RuCuAl2 in Fm-3m, (110) surface, 4.2 Å film
functional: MACE-MPA-0 (machine-learned potential)
surface energy: 1.45 J/m²

(001) Au6In3Sb2 surface in P2_1/c, 9.8 Å film
functional: hybrid DFT (HSE06)
remark: doubtful: it includes the strain energy of another functional's geometry
surface energy: 0.36 J/m²

(010) HfMnO4 surface in P2/c, 10.3 Å film
functional: DFT (PBEsol)
remark: not the ground state
surface energy: 0.95 J/m²

(11-20) Ti2VMoC4 surface in R3m, 7.5 Å film
functional: DFT-LDA
remark: doubtful: it includes the strain energy of another functional's geometry
surface energy: 3.53 J/m²

(10-11) YCr6Ge6 surface in P6/mmm, 11.6 Å film
functional: DFT (PBEsol)
surface energy: 1.95 J/m²

(110) Heusler TaNi2Ga surface, 6.3 Å film
functional: SevenNet-l3i5 (machine-learned potential)
surface energy: 1.49 J/m²

(001) MnCo2 surface in Cmcm, 5.8 Å film
functional: DFT (PBEsol)
remark: doubtful
surface energy: 3.07 J/m²

CaCO3-IIIb in P-1, (100) surface, 8.7 Å film
functional: DFT (r2SCAN)
remark: doubtful: it includes the strain energy of another functional's geometry
surface energy: 0.46 J/m²
experimental value: CaCO3 (R-3c): surface energy = 0.23 J/m² (experimental)

(100) Ca2Pd3 surface in P4/mbm, 10.5 Å film
functional: MACE-MPA-0 (machine-learned potential)
surface energy: 0.86 J/m²

Ni3Fe in P63/mmc, (0001) surface, 8.0 Å film
functional: DFT (r2SCAN)
surface energy: 2.21 J/m²

(11-20) CsYMnBr6 surface in P312, 7.0 Å film
functional: HISS
remark: doubtful: it includes the strain energy of another functional's geometry
surface energy: 0.12 J/m²

Pt3Ag in R-3m, (11-20) surface, 5.5 Å film
functional: DFT (PBEsol)
surface energy: 2.13 J/m²

(100) Cu2SnS3 surface in Cmc2_1, 5.7 Å film
functional: PBEsol+U
remark: doubtful: it includes the strain energy of another functional's geometry
surface energy: 0.29 J/m²

(11-20) CaScB4 surface in P6/mmm, 4.8 Å film
functional: DFT (r2SCAN)
surface energy: 2.36 J/m²

(110) RhInBi surface in F-43m, 16.0 Å film
functional: SG4
remark: doubtful: it includes the strain energy of another functional's geometry
surface energy: 0.87 J/m²

(100) AlB2PAs2 surface in Imm2, 7.0 Å film
functional: PET-OMat-S+D3(BJ) (machine-learned potential)
surface energy: 1.32 J/m²

(110) Y2ZnAl surface in Fm-3m, 7.5 Å film
functional: DFT (r2SCAN)
surface energy: 1.18 J/m²

(010) TiCo6Al5 surface in Cmmm, 6.0 Å film
functional: DFT (PBEsol)
surface energy: 2.34 J/m²

(11-20) Ta3TiC2Sn2 surface in P3m1, 4.8 Å film
functional: HSEsol+SOC
remark: doubtful: it includes the strain energy of another functional's geometry
surface energy: 2.32 J/m²

(001) ordered Rb0.8K0.2I surface in I4/mmm, 18.1 Å film
functional: DFT (r2SCAN)
surface energy: 0.10 J/m²

Ti2Au in I4/mmm, (001) surface, 16.7 Å film
functional: hybrid DFT (HSE06)
remark: doubtful: it includes the strain energy of another functional's geometry
surface energy: 3.22 J/m²

(100) ordered Hg0.4Zn0.6Se surface in Imm2, 8.2 Å film
functional: SCAN+rVV10
remark: doubtful: it includes the strain energy of another functional's geometry
surface energy: 0.38 J/m²

In2SnBr2I2 in C2/m, (010) surface, 10.8 Å film
functional: DFT (r2SCAN)
surface energy: 0.18 J/m²

Y2Sc2CSb2 in I4/mmm, (100) surface, 11.1 Å film
functional: hybrid DFT (HSE06)
remark: doubtful: it includes the strain energy of another functional's geometry
surface energy: 1.09 J/m²